crystal & case & functional & remark & result \\
\hline
Ti-substituted 3C-SiC (F-43m) at a doping level of 3.0×10²¹ atoms/cm³ (6.25% of Si lattice positions) & periodic dopants in charge state q = 0, undoped lattice parameters from r2SCAN, w/o SOC & r²SCAN & not checked against measurements & ratio of free-carrier concentration in the host bands to dopant concentration 0.00 \\
Ge-doped AlAs (F-43m, 6.8×10²⁰ cm⁻³, 3.12% of Al sites substituted) & periodic dopants in charge state q = 0, undoped lattice parameters from r2SCAN, w/o SOC & HSE06 on r2SCAN geometries & not checked against measurements; one dopant per cell can't show mixed charge states & ratio of free-carrier concentration in the host bands to dopant concentration 0.00 \\
Ga-doped ZnTe (F-43m, 2.8×10²⁰ cm⁻³, 1.56% of Zn sites substituted) & regular array of uncharged dopant atoms, r2SCAN+rVV10-optimized cell of the undoped host, spin-orbit effects omitted & TASK on r2SCAN geometries & not checked against measurements; one dopant per cell can't show mixed charge states & ratio of free-carrier concentration in the host bands to dopant concentration 0.00 \\
Zn₂SnO₄ (P₄₁₂₂) with 25% of the Sn sites occupied by Zr (3.1×10²¹ cm⁻³) & periodic dopants in charge state q = 0, undoped lattice parameters from r2SCAN, w/o SOC & HSE06 on r2SCAN geometries & not checked against measurements & ratio of free-carrier concentration in the host bands to dopant concentration 0.00; calculated forbidden energy gap of the dopant-free host 3.228 eV; calculated eigenvalue gap between occupied and empty bands of the doped system on the k-mesh used 3.527 eV \\
In-substituted AlN (P63mc, Al-site dopant fraction 2.78%, dopant concentration 1.3×10²¹ cm⁻³) & periodic dopants in charge state q = 0, undoped lattice parameters from r2SCAN, w/o SOC & TASK on r2SCAN geometries & not checked against measurements & ratio of free-carrier concentration in the host bands to dopant concentration 0.00 \\
F-substituted GaN (P63mc, N-site dopant fraction 6.25%, dopant concentration 2.7×10²¹ cm⁻³) & periodic neutral doping, host r2SCAN lattice, single mirror plane at the site, without spin-orbit coupling & r²SCAN & not checked against measurements; another form is close in energy, and other methods may prefer it; one dopant per cell can't show mixed charge states & ratio of free-carrier concentration in the host bands to dopant concentration 0.00 \\
Se-substituted AlN (P63mc, N-site dopant fraction 6.25%, dopant concentration 3.0×10²¹ cm⁻³) & periodic dopants in charge state q = 0, undoped lattice parameters from r2SCAN, w/o SOC & HSE06 on r2SCAN geometries & not checked against measurements; the structure may be peculiar to so small a cell; one dopant per cell can't show mixed charge states & ratio of free-carrier concentration in the host bands to dopant concentration 0.00 \\
3C-SiC (F-43m) with Mg on 1.56% of the C sites (7.6×10²⁰ cm⁻³) & periodic array of neutral dopants, at the undoped r2SCAN lattice, site symmetry 3m, no spin-orbit coupling & HSE06 on r2SCAN geometries & not checked against measurements; another form is close in energy, and other methods may prefer it; one dopant per cell can't show mixed charge states & ratio of free-carrier concentration in the host bands to dopant concentration 0.00 \\
cubic ZnS (F-43m) with In on 3.12% of the Zn sites (8.0×10²⁰ cm⁻³) & periodic array of neutral dopants, at the undoped r2SCAN lattice, no spin-orbit coupling & LAK on r2SCAN geometries & not checked against measurements; one dopant per cell can't show mixed charge states & ratio of free-carrier concentration in the host bands to dopant concentration 0.00 \\
MoSe₂ (2H polytype, P63/mmc) containing 6.7×10²⁰ Ru atoms per cm³ on 4.17% of its Mo lattice sites & 3D bulk layered phase, charge-neutral ordered dopants, undoped r2SCAN+rVV10 cell, mm2 dopant site, no spin-orbit & r2SCAN on r2SCAN+rVV10 geometries & not checked against measurements; another form is close in energy, and other methods may prefer it; one dopant per cell can't show mixed charge states & ratio of free-carrier concentration in the host bands to dopant concentration 0.00 \\
hexagonal ZnO (P63mc) in which Sr substitutes for 1.39% of the Zn (dopant concentration 5.9×10²⁰ cm⁻³) & periodic dopants in charge state q = 0, undoped lattice parameters from r2SCAN, w/o SOC & TASK on r2SCAN geometries & not checked against measurements & ratio of free-carrier concentration in the host bands to dopant concentration 0.00 \\
MoS₂ (2H polytype, P63/mmc) containing 7.7×10²⁰ Tc atoms per cm³ on 4.17% of its Mo lattice sites & 3D bulk layered phase, charge-neutral ordered dopants, undoped r2SCAN+rVV10 cell, mm2 dopant site, no spin-orbit & LAK on r2SCAN+rVV10 geometries & not checked against measurements; another form is close in energy, and other methods may prefer it; one dopant per cell can't show mixed charge states & ratio of free-carrier concentration in the host bands to dopant concentration 0.00 \\
Sn-doped cubic SrTiO₃ (Pm-3m) with 12.5% of the Ti sites substituted (2.1×10²¹ cm⁻³) & periodic dopants in charge state q = 0, undoped lattice parameters from r2SCAN, w/o SOC & LAK on r2SCAN geometries & not checked against measurements; forms that distort the whole host were lower & ratio of free-carrier concentration in the host bands to dopant concentration 0.00 \\
AlP (F-43m) with C on 6.25% of the Al sites (1.5×10²¹ cm⁻³) & periodic array of neutral dopants, at the undoped r2SCAN lattice, no spin-orbit coupling & HSE06 on r2SCAN geometries & not checked against measurements; one dopant per cell can't show mixed charge states & ratio of free-carrier concentration in the host bands to dopant concentration 0.00 \\
Pb-substituted ZnO (P63mc, Zn-site dopant fraction 2.78%, dopant concentration 1.2×10²¹ cm⁻³) & periodic dopants in charge state q = 0, undoped lattice parameters from r2SCAN, w/o SOC & LAK on r2SCAN geometries & not checked against measurements; one dopant per cell can't show mixed charge states & ratio of free-carrier concentration in the host bands to dopant concentration 0.00 \\
2H-MoTe2 (P63/mmc) with Se on 2.08% of the Te sites (5.4×10²⁰ cm⁻³) & bulk layered crystal, periodic array of neutral dopants, at the undoped r2SCAN+rVV10 lattice, no spin-orbit coupling & r2SCAN on r2SCAN+rVV10 geometries & not checked against measurements & ratio of free-carrier concentration in the host bands to dopant concentration 0.00 \\
Al-doped GaAs (F-43m, 6.9×10²⁰ cm⁻³, 3.12% of Ga sites substituted) & periodic dopants in charge state q = 0, undoped lattice parameters from r2SCAN, w/o SOC & TASK on r2SCAN geometries & not checked against measurements & ratio of free-carrier concentration in the host bands to dopant concentration 0.00 \\
Si₃Ge:V (P-4m2, [V] = 7.5×10²⁰ cm⁻³, 2.08% of Si sites) & long-range-ordered alloy, q = 0 dopant with periodic images, nearest neighbors 2 Si and 2 Ge, r2SCAN lattice of the undoped host, site point group mm2, no SOC & HSE06 on r2SCAN geometries & not checked against measurements; another form is close in energy, and other methods may prefer it; one dopant per cell can't show mixed charge states & ratio of free-carrier concentration in the host bands to dopant concentration 0.00 \\
4H-SiC (P63mc) with S on 2.78% of the Si sites (1.3×10²¹ cm⁻³) & periodic array of neutral dopants, site beside 4 C (hexagonal), at the undoped r2SCAN lattice, site symmetry m, no spin-orbit coupling & TASK on r2SCAN geometries & not checked against measurements; another form is close in energy, and other methods may prefer it; one dopant per cell can't show mixed charge states & ratio of free-carrier concentration in the host bands to dopant concentration 0.00 \\